At the DFT (r2SCAN) level, Sb3AlNAs3 in Cm (+3% (001) biaxial strain, out-of-plane dimension fixed) (remark: doubtful: it relaxed to a cell whose proportions differ from the given one's by over 8%) shows an energy difference ΔE with respect to the unstrained lattice of 9.543 meV per atom and a ⟨σ_∥⟩ (tension positive) of 1.775 GPa.

According to r2SCAN+D3(BJ), Sn3GeS2Se6 in P3m1 (+1.6% biaxial strain in the (0001) plane, other dimensions held) has an energy difference ΔE with respect to the unstrained lattice of 5.797 meV per atom and a ⟨σ_∥⟩ (tension positive) of 2.276 GPa.

At the PBEsol+D3(BJ) level, B4P3Sb in P3m1 (-0.5% uniaxial strain along [1-100]) shows an energy difference ΔE with respect to the unstrained lattice of 0.316 meV per atom and a tension-positive uniaxial stress of -1.315 GPa.

At the PET-OMAD-S (machine-learned potential) level, Zn2CdSSe2 in Cm (uniaxial [100] strain of +2%) shows an energy difference ΔE with respect to the unstrained lattice of 2.407 meV per atom and a tension-positive uniaxial stress of 1.663 GPa.

According to rev-vdW-DF2, ZrSe2 in R-3m (+1.5% biaxial strain in the (0001) plane, other dimensions held) has an energy difference ΔE with respect to the unstrained lattice of 4.382 meV per atom and a ⟨σ_∥⟩ (tension positive) of 1.818 GPa.

According to DFT-LDA, Cd2Pb2S3Te in Cm (+1.6% strain along the [010] axis, no transverse cell relaxation) (remark: doubtful: it relaxed to a cell whose proportions differ from the given one's by over 8%) has an energy difference ΔE with respect to the unstrained lattice of 1.852 meV per atom and a tension-positive uniaxial stress of 1.526 GPa.

At the DFT (r2SCAN) level, half-Heusler PdYSb in F-43m (biaxial ε_∥ = -1.2%, (001) plane) shows an energy difference ΔE with respect to the unstrained lattice of 3.572 meV per atom and a ⟨σ_∥⟩ (tension positive) of -2.030 GPa.

At the TM level, In2AlP2As in P3m1 (-1.5% biaxial strain in the (0001) plane) shows an energy difference ΔE with respect to the unstrained lattice of 5.023 meV per atom and a ⟨σ_∥⟩ (tension positive) of -2.230 GPa.

According to PET-OMat-S (machine-learned potential), Al2BP2As in I-4m2 (uniaxial [100] strain of -1%) has an energy difference ΔE with respect to the unstrained lattice of 0.801 meV per atom and a tension-positive uniaxial stress of -1.433 GPa.

At the PET-OMat-S (machine-learned potential) level, InAl2NP2 in Imm2 (+3% biaxial strain in the (001) plane) shows an energy difference ΔE with respect to the unstrained lattice of 12.21 meV per atom and a ⟨σ_∥⟩ (tension positive) of 3.443 GPa.

According to PET-OMAD-S (machine-learned potential), alpha-Li2O (uniaxial [110] strain of +1.6%) has an energy difference ΔE with respect to the unstrained lattice of 0.912 meV per atom and a tension-positive uniaxial stress of 2.276 GPa.

According to DFT (PBEsol), Mg2Be2Se3Te in R3m (uniaxial [1-100] strain of +2%) has an energy difference ΔE with respect to the unstrained lattice of 1.754 meV per atom and a tension-positive uniaxial stress of 1.226 GPa.

At the DFT (r2SCAN) level, wurtzite GaN in P63mc (+2.4% uniaxial strain along [11-20], other dimensions held) shows an energy difference ΔE with respect to the unstrained lattice of 6.830 meV per atom and a tension-positive uniaxial stress of 8.097 GPa.

At the WC level, AlNaAsH in P6_3mc (uniaxial [11-20] strain of +1%) shows an energy difference ΔE with respect to the unstrained lattice of 0.445 meV per atom and a tension-positive uniaxial stress of 0.838 GPa.

At the PET-OMAD-S (machine-learned potential) level, AlGa2N3 in Imm2 (biaxial ε_∥ = -1%, (001) plane) shows an energy difference ΔE with respect to the unstrained lattice of 1.826 meV per atom and a ⟨σ_∥⟩ (tension positive) of -2.673 GPa.

At the PET-OMAD-S (machine-learned potential) level, ZrPtSn in F-43m (-1.5% uniaxial strain along [001]) shows an energy difference ΔE with respect to the unstrained lattice of 2.082 meV per atom and a tension-positive uniaxial stress of -2.146 GPa.